Calculated properties

With scalar-relativistic r2SCAN, we obtain for a single gas-phase pair of neutral H and Cr atoms (for the lowest-energy unrestricted determinant found) a total spin squared ⟨S²⟩ at an interatomic distance of 0.25 Å of 8.75, a total spin squared ⟨S²⟩ at an interatomic distance of 0.3 Å of 8.75, a total spin squared ⟨S²⟩ at an interatomic distance of 0.35 Å of 8.75, a total spin squared ⟨S²⟩ at an interatomic distance of 0.4 Å of 8.75, a total spin squared ⟨S²⟩ at an interatomic distance of 0.45 Å of 8.75 and a total spin squared ⟨S²⟩ at an interatomic distance of 0.5 Å of 8.75.
With scalar-relativistic r2SCAN, we obtain for an isolated pair of neutral Ag and Ir atoms (lowest electronic state found, spin-unrestricted) a total spin squared ⟨S²⟩ at an interatomic distance of 0.4 Å of 6.01, a total spin squared ⟨S²⟩ at an interatomic distance of 0.45 Å of 2.73, a total spin squared ⟨S²⟩ at an interatomic distance of 0.5 Å of 0.70, a total spin squared ⟨S²⟩ at an interatomic distance of 0.6 Å of 0.86, a total spin squared ⟨S²⟩ at an interatomic distance of 0.7 Å of 0.37 and a total spin squared ⟨S²⟩ at an interatomic distance of 0.8 Å of 2.01.
With scalar-relativistic r2SCAN, we obtain for a single gas-phase pair of neutral Kr and Cd atoms (for the lowest-energy unrestricted determinant found) a total spin squared ⟨S²⟩ at an interatomic distance of 3.5 Å of 0.00.
Calculations on a single gas-phase pair of neutral Ne and Fe atoms (for the lowest-energy unrestricted determinant found) with scalar-relativistic r2SCAN yield a total spin squared ⟨S²⟩ at an interatomic distance of 0.15 Å of 2.01, a total spin squared ⟨S²⟩ at an interatomic distance of 0.2 Å of 2.01, a total spin squared ⟨S²⟩ at an interatomic distance of 0.25 Å of 2.01, a total spin squared ⟨S²⟩ at an interatomic distance of 0.3 Å of 0.00, a total spin squared ⟨S²⟩ at an interatomic distance of 0.35 Å of 2.24 and a total spin squared ⟨S²⟩ at an interatomic distance of 0.4 Å of 2.09.
With scalar-relativistic r2SCAN, we obtain for a single gas-phase pair of neutral Cd and Ir atoms (for the lowest-energy unrestricted determinant found) a total spin squared ⟨S²⟩ at an interatomic distance of 1.5 Å of 0.76, a total spin squared ⟨S²⟩ at an interatomic distance of 1.6 Å of 0.75, a total spin squared ⟨S²⟩ at an interatomic distance of 1.8 Å of 0.83, a total spin squared ⟨S²⟩ at an interatomic distance of 2 Å of 0.86, a total spin squared ⟨S²⟩ at an interatomic distance of 2.2 Å of 3.78 and a total spin squared ⟨S²⟩ at an interatomic distance of 2.4 Å of 3.78.
Calculations on a single gas-phase pair of neutral Na and Ca atoms (for the lowest-energy unrestricted determinant found) with scalar-relativistic r2SCAN yield a total spin squared ⟨S²⟩ at an interatomic distance of 2.6 Å of 0.78, a total spin squared ⟨S²⟩ at an interatomic distance of 2.8 Å of 0.78, a total spin squared ⟨S²⟩ at an interatomic distance of 3 Å of 0.78 and a total spin squared ⟨S²⟩ at an interatomic distance of 3.25 Å of 0.78.
With scalar-relativistic r2SCAN, we obtain for an isolated pair of neutral Ge and Hg atoms (lowest electronic state found, spin-unrestricted) a total spin squared ⟨S²⟩ at an interatomic distance of 1.4 Å of 2.01, a total spin squared ⟨S²⟩ at an interatomic distance of 1.5 Å of 2.01, a total spin squared ⟨S²⟩ at an interatomic distance of 1.6 Å of 2.01, a total spin squared ⟨S²⟩ at an interatomic distance of 1.8 Å of 2.01, a total spin squared ⟨S²⟩ at an interatomic distance of 2 Å of 2.01 and a total spin squared ⟨S²⟩ at an interatomic distance of 2.2 Å of 2.01.
Calculations on a single gas-phase pair of neutral Be and Ge atoms (for the lowest-energy unrestricted determinant found) with scalar-relativistic r2SCAN yield a total spin squared ⟨S²⟩ at an interatomic distance of 1.4 Å of 2.01, a total spin squared ⟨S²⟩ at an interatomic distance of 1.5 Å of 2.18, a total spin squared ⟨S²⟩ at an interatomic distance of 1.6 Å of 2.18, a total spin squared ⟨S²⟩ at an interatomic distance of 1.8 Å of 2.16 and a total spin squared ⟨S²⟩ at an interatomic distance of 2 Å of 2.18.
Calculations on a system of two uncharged P atoms in free space (for the lowest-energy unrestricted determinant found) with scalar-relativistic r2SCAN yield a total spin squared ⟨S²⟩ at an interatomic distance of 0.9 Å of 0.00, a total spin squared ⟨S²⟩ at an interatomic distance of 1 Å of 0.00, a total spin squared ⟨S²⟩ at an interatomic distance of 1.1 Å of 0.00, a total spin squared ⟨S²⟩ at an interatomic distance of 1.2 Å of 0.00, a total spin squared ⟨S²⟩ at an interatomic distance of 1.3 Å of 0.00 and a total spin squared ⟨S²⟩ at an interatomic distance of 1.4 Å of 0.00.
With scalar-relativistic r2SCAN, we obtain for an isolated pair of neutral Si and Bi atoms (lowest electronic state found, spin-unrestricted) a total spin squared ⟨S²⟩ at an interatomic distance of 0.25 Å of 3.75, a total spin squared ⟨S²⟩ at an interatomic distance of 0.3 Å of 3.75, a total spin squared ⟨S²⟩ at an interatomic distance of 0.35 Å of 3.76, a total spin squared ⟨S²⟩ at an interatomic distance of 0.4 Å of 3.76, a total spin squared ⟨S²⟩ at an interatomic distance of 0.45 Å of 3.75 and a total spin squared ⟨S²⟩ at an interatomic distance of 0.5 Å of 3.76.
With scalar-relativistic r2SCAN, we obtain for a single gas-phase pair of neutral Ge and Cd atoms (for the lowest-energy unrestricted determinant found) a total spin squared ⟨S²⟩ at an interatomic distance of 0.3 Å of 2.01, a total spin squared ⟨S²⟩ at an interatomic distance of 0.4 Å of 0.00, a total spin squared ⟨S²⟩ at an interatomic distance of 0.45 Å of 0.00, a total spin squared ⟨S²⟩ at an interatomic distance of 0.5 Å of 0.00, a total spin squared ⟨S²⟩ at an interatomic distance of 0.6 Å of 0.00 and a total spin squared ⟨S²⟩ at an interatomic distance of 0.7 Å of 0.00.
With scalar-relativistic r2SCAN, we obtain for a single gas-phase pair of neutral Li and Hg atoms (for the lowest-energy unrestricted determinant found) a total spin squared ⟨S²⟩ at an interatomic distance of 1.5 Å of 0.75, a total spin squared ⟨S²⟩ at an interatomic distance of 1.6 Å of 0.75, a total spin squared ⟨S²⟩ at an interatomic distance of 1.8 Å of 0.75, a total spin squared ⟨S²⟩ at an interatomic distance of 2 Å of 0.75, a total spin squared ⟨S²⟩ at an interatomic distance of 2.2 Å of 0.75 and a total spin squared ⟨S²⟩ at an interatomic distance of 2.4 Å of 0.75.